Relaxed structures from a DFT study of cleavage through a sheet of Cu on Ru sites in the (0001) plane of Ru (P63/mmc); 15.79 Cu per nm² or 1 per primitive cell of the plane, neutral cell, cut between atomic planes 2.13 Å apart

They can include metastable forms, forms that only their symmetry keeps from distorting, and reference structures, such as a clean host or a free molecule. Many lattices were held, and may come from another functional. Learned potentials proposed many of the starting structures, and made any amorphous part.

A slab (1 Cu and 7 Ru atoms), relaxed in r2SCAN with the first 2 atoms held:
8
Lattice="2.7042 0 0 1.3521 2.3419 0 0 0 27.4" pbc="T T F"
Ru 1.352 0.78 12.641
Ru 2.704 1.561 14.771
Ru 2.704 1.561 6.343
Ru 1.352 0.78 8.382
Ru 2.704 1.561 10.52
Ru 1.352 0.78 16.908
Ru 2.704 1.561 18.961
Cu 1.352 0.78 21.047

A periodic cell of the crystal with a sheet of the guest (1 Cu and 7 Ru atoms), relaxed in r2SCAN:
8
Lattice="2.7042 0 0 1.3521 2.3419 0 0 0 16.9126" pbc="T T T"
Ru 2.704 1.561 1.082
Ru 1.352 0.781 3.141
Ru 2.704 1.561 5.27
Ru 1.352 0.781 7.399
Ru 2.704 1.561 9.529
Ru 1.352 0.781 11.657
Ru 2.704 1.561 13.717
Cu 1.352 0.781 15.856
